- RhSi (rhodium monosilicide) in Pnma, No. 62, Rh-rich by 0.2 at.%: RPBE + dilute-defect thermodynamics (remark: the same calculation in r2SCAN missed its lab check on diffusion in compounds; a lower path may exist) effective activation energy of Rh vacancy diffusion along the c axis at 300 °C (formation + migration) 6.50 eV, effective activation energy for diffusion along c via the Rh antisite-vacancy pair at 300 °C (formation + migration) 1.40 eV, effective activation energy for diffusion along c via the Si antisite-vacancy pair at 300 °C (formation + migration) 11.24 eV, effective activation energy for divacancy-mediated diffusion along the c axis at 300 °C (formation + migration) 5.03 eV, c-axis effective activation energy for diffusion mediated by Rh interstitials at 300 °C, E_f + Em 3.32 eV
- Rh2Si in Pnma, No. 62, Rh-rich by 0.2 at.%: r2SCAN + dilute-defect thermodynamics (remark: this method missed its lab check on diffusion in compounds) effective activation energy for diffusion via Rh vacancies along the b axis at 300 °C (formation + migration) 2.81 eV, Q_eff ∥ b (300 °C, Si antisite-vacancy pair, formation + migration) 6.79 eV, apparent activation energy for b-axis diffusion at 300 °C, Rh interstitial mechanism, formation plus migration 3.99 eV, apparent activation energy for b-axis diffusion at 300 °C, Si interstitial mechanism, formation plus migration 5.30 eV